First-principles data

At the PBEsol level, a 2D sheet of WSeTe (remark: doubtful) shows an electron affinity of 3.20 eV.
At the r²SCAN level, a 2D sheet of CrMoO₆ (biaxially strained in plane by +0.5%) (remark: doubtful) shows an electron affinity of 7.81 eV.
At the PBEsol level, a 2D sheet of Hf₂TiS₆ (biaxially strained in plane by -0.5%) shows an electron affinity of 5.59 eV.
At the PBE level, a 2D sheet of gallium monosulfide (GaS) (biaxially strained in plane by +2.4%) shows an electron affinity of 4.40 eV.
At the HSE06@PBE level, a sheet of Sn3S4Se2 (remark: doubtful) shows an electron affinity of 4.82 eV.
At the PBE level, a 2D sheet of AlGa₅Se₆ (remark: doubtful) shows an electron affinity of 3.83 eV.
According to HSE06@PBE, a 2D sheet of bismuth(III) chloride (BiCl₃) (biaxially strained in plane by -2.4%) has an electron affinity of 3.86 eV.
According to PBE, a sheet of Mg2SiSe6S (remark: doubtful) has an electron affinity of 4.67 eV.